Computed values

Task: estimate the PBEsol on HSE06 geometries result for Al on Hf's site next to interstitial H in HfO2 (Pca21) (charge -1, spin 1/2, about C1 symmetry, nucleus: H with 1 O at 0.98 Å and 1 Hf at 2.38 Å, part of the defect, 2.74 Å from the atom with the most spin) (remark: this charge is never the stable one; the electron may be partly the host's own).
Answer: ¹H Fermi contact coupling 17.8 MHz, ¹H anisotropic hyperfine constant b (A∥ = a + 2b) 1.42 MHz and ∫(ρ↑ − ρ↓) dV over the atom's Voronoi cell 0.010 electrons

Task: estimate the r2SCAN on HSE06 geometries result for the complex formed by a Si-for-B substitution and a H interstitial defect (Si_B–H_i) in hexagonal BN (at the measured lattice, charge +1, spin 1/2, about Cs symmetry, nucleus: H with 1 N at 1.03 Å, part of the defect, 2.24 Å from the atom with the most spin) (remark: this charge is never the stable one).
Answer: ¹H Fermi contact coupling 28.9 MHz, ¹H anisotropic hyperfine constant b (A∥ = a + 2b) 3.05 MHz and ∫(ρ↑ − ρ↓) dV over the atom's Voronoi cell 0.021 electrons